First-principles data

At the HSE06 on r2SCAN geometries level, V substituting for Si at the Si core of a 90° Shockley partial in C1 Si1 (No. 216) (Burgers vector 1/6⟨112⟩, line along ⟨110⟩, glide plane (111), core structure: glide set, with the double-period reconstruction, one defect per 12.3 Å of line) (remark: not checked against measurements) shows a most stable charge state at the dislocation core with the Fermi level at mid-gap of 0.00 e, a ground-state charge of the defect in bulk material away from the dislocation, EF at the middle of the band gap of 1 e, a +2/0 charge-state transition energy at the dislocation core, referenced to the bulk valence band edge of 1.05 eV, a 0/-1 charge-state transition energy at the dislocation core, referenced to the bulk valence band edge of 1.82 eV, a Fermi level above the bulk VBM at which the defect in the bulk changes between charge states +1 and 0 of 1.16 eV and a Fermi level above the bulk VBM at which the defect in the bulk changes between charge states 0 and -1 of 2.08 eV.

At the HSE06 on r2SCAN geometries level, Cd substituting for Ga at a c-type threading screw dislocation (TSD) in Ga1 N1 (No. 186) ([0001] Burgers vector, [0001] line, energetically preferred core among those found, defect–defect distance along the line 10.4 Å) (remark: not checked against measurements) shows a most stable charge state at the dislocation core with the Fermi level at mid-gap of 0.00 e, a ground-state charge of the defect in bulk material away from the dislocation, EF at the middle of the band gap of -1 e, a +1/0 charge-state transition energy at the dislocation core, referenced to the bulk valence band edge of 1.59 eV, a 0/-1 charge-state transition energy at the dislocation core, referenced to the bulk valence band edge of 1.67 eV and a Fermi level above the bulk VBM at which the defect in the bulk changes between charge states 0 and -1 of 0.40 eV.

At the HSE06 on r2SCAN geometries level, sulfur on the phosphorus site at the undissociated screw dislocation in In1 P1 (No. 216) (Burgers vector 1/2⟨110⟩, line along ⟨110⟩, core structure: glide set, reconstructed with a double period, one defect per 16.7 Å of line) (remark: not checked against measurements) shows a most stable charge state at the dislocation core with the Fermi level at mid-gap of 1 e, a ground-state charge of the defect in bulk material away from the dislocation, EF at the middle of the band gap of 1 e and a +1/-1 charge-state transition energy at the dislocation core, referenced to the bulk valence band edge of 1.09 eV.

At the HSE06 on r2SCAN geometries level, Cu on Si's site at the 90° Shockley partial in Si (Fd-3m) (Burgers vector 1/6⟨112⟩, line along ⟨110⟩, glide plane (111), core structure: glide set, with the double-period reconstruction, one defect per 15.4 Å of line) (remark: not checked against measurements) shows a most stable charge state at the dislocation core with the Fermi level at mid-gap of -1 e, a ground-state charge of the defect in bulk material away from the dislocation, EF at the middle of the band gap of -1 e, a +1/-1 charge-state transition energy at the dislocation core, referenced to the bulk valence band edge of 0.24 eV, a Fermi level above the bulk VBM at which the defect in the bulk changes between charge states +1 and 0 of 0.17 eV, a Fermi level above the bulk VBM at which the defect in the bulk changes between charge states 0 and -1 of 0.45 eV and a Fermi level above the bulk VBM at which the defect in the bulk changes between charge states -1 and -2 of 0.97 eV.